Compound	Space group	Theory	Modulus of rigidity [GPa]	Modulus of elasticity in tension [GPa]	Poisson's ratio σ	ρ [g/cc]	K [GPa]	Universal anisotropy factor AU	experiment
FLa₄N₃	Cmmm	r2SCAN	60.7	155	0.28	7.00	117	0.22	-
Sc₂YZn₃	P4/mmm	r2SCAN	45.1	113	0.25	5.24	76.2	1.0	-
F₆RuSr	P1̄	r2SCAN	25.7	66.1	0.29	4.89	50.7	0.47	-
Ag₃CuF₈	R3̄m	r2SCAN	25.3	69.9	0.38	5.90	97.9	1.2	-
Ge(SO₄)₂ (germanium(IV) sulfate)	C2/m	r2SCAN+rVV10	14.2	35.9	0.27	3.25	16.7	13	Ge(SO4)2 (phase not stated): density = 3.92 g/cm³
Ca₂PSn	Cmcm	r2SCAN+rVV10	21.1	53.9	0.28	3.40	39.5	0.53	-
SrMn2F6	C2/m	r2SCAN+U	18.0	48.3	0.34	3.63	51.1	4.2	-
CaLaZn2Ga2	P-3m1	r2SCAN	44.6	106	0.18	5.58	52.4	0.73	-
Ag3SiS4	Pmn21	r2SCAN	10.8	30.6	0.41	4.62	51.3	0.69	-
Ca₂P₃Pt₇Sc	I4̄m2	r2SCAN	59.9	160	0.34	11.9	162	0.03	-
SrRhAl9	P63/mmc	r2SCAN	33.0	86.9	0.32	3.54	76.8	1.5	-
CaGe₂LaPt	C2/m	r2SCAN	38.9	99.3	0.28	7.27	72.5	0.38	-
Cu5(NH3)4(CN)6	P21/c	r2SCAN+rVV10	7.6	21.1	0.39	2.62	22.1	9.2	-
Ti₃O₅ (trititanium pentoxide)	P1	r2SCAN+U	65.6	175	0.34	3.92	179	0.73	Ti3O5 (monoclinic, C2/m): density = 4.24 g/cm³ (X-ray density)
CaCu₂MgP₂	P3̄m1	r2SCAN	46.9	119	0.27	4.20	79.5	1.6	-
PdBr₂ (palladium(II) bromide)	C2/c	r2SCAN+rVV10	7.1	18.6	0.31	5.50	15.4	2.3	PdBr2 (P21/c): density = 5.17 g/cm³ (289 K)
AsSSm	Pnma	r2SCAN	57.3	141	0.23	6.50	85.9	0.40	-
MnPd₆Pt₅	Cmmm	r2SCAN	65.3	178	0.36	15.4	211	0.89	-
LaMg₄Pt	Pmma	r2SCAN	25.2	65.0	0.29	5.05	51.4	1.3	-
Rh2SbO6	P42/mnm	r2SCAN	99.3	262	0.32	7.19	239	3.0	-
Ag₄LaY₃	P4/mmm	r2SCAN	25.0	66.8	0.33	7.00	67.2	0.16	-
Mg₂Pt₃Sb₃Ta	Cc	r2SCAN	54.9	143	0.30	10.5	122	0.18	-
Al₂Pd₄Sc₃	P3̄m1	r2SCAN	37.2	101	0.36	6.81	118	0.85	-
Y4Pd3Si	Pmm2	r2SCAN	26.9	73.3	0.36	6.48	88.1	0.53	-